Crystal & Symmetry & Theory & Result \\
\hline
Ca2PdBi2 & C2/m & r²SCAN+rVV10 & imaginary part of the interband dielectric function at 0.5 eV 39; imaginary part of the interband dielectric function at 0.75 eV 23; imaginary part of the interband dielectric function at 1 eV 20; imaginary part of the interband dielectric function at 1.25 eV 17; imaginary part of the interband dielectric function at 1.5 eV 14; imaginary part of the interband dielectric function at 2 eV 8.5 \\
Ba3Cu2Sn4 & C2/m & DFT-r2SCAN & average atomic basin volume of barium from Bader analysis 30.2 Å3; average atomic basin volume of copper from Bader analysis 23.7 Å3; average atomic basin volume of tin from Bader analysis 37.5 Å3 \\